Computed values

When an O atom (bonded to 2 Ga and 1 Zn; 3.49 Å from the defect) at an O vacancy (charge +2; the missing O was bonded to 1 Ga and 2 Zn; nearest metals Zn at 2.0 Å, Zn at 2.0 Å, Ga at 2.6 Å, Ga at 2.9 Å and In at 3.7 Å) in amorphous InGaZnO4 is calculated with DFT-r2SCAN (remark: not checked against measurements; a learned potential made the glass; includes a lasting rearrangement of the glass; without the cell's charged background, about 0.2 eV higher per unit of positive charge; with the core hole its sign may differ), the initial-state O 1s binding-energy shift (relative to its element's mean in the defect-free film) is 0.03 eV and the initial-state O 1s binding-energy shift (relative to the same atom without the defect) is 0.18 eV.